DFT-r2SCAN gives tetragonal WMnIr2 (space group P4/mmm, no. 123) an average atomic basin volume of tungsten from Bader analysis of 13.1 Å3, an average atomic basin volume of manganese from Bader analysis of 9.7 Å3 and an average atomic basin volume of iridium from Bader analysis of 16.8 Å3.